Simulation summary

crystal, space group, system, method, remark, maximum zone-center phonon frequency (no LO-TO splitting) [cm-1]
Ag6BaMg4Sr, P6/mmm, +3% biaxial strain in the (10-10) plane, PBEsol, without LO-TO splitting, 241
V2CuS4, Imm2, at 5 GPa, r2SCAN, without LO-TO splitting, 550
HgTa8, I4/mmm, -, r2SCAN, without LO-TO splitting, 184
half-Heusler AsIrTi, -, at 8 GPa, HSE06, without LO-TO splitting, 283
MgO6PbTi2, Pmm2, -, PBEsol, without LO-TO splitting, 771
Hf3SiO8, P-43m, -, PBEsol, without LO-TO splitting, 806
Ag2BaSi2, I4/mmm, +1% biaxial strain in the (110) plane, PET-OMat-S (machine-learned potential), without LO-TO splitting, 335
Ti2NiAu, P4mm, -, LDA, without LO-TO splitting, 309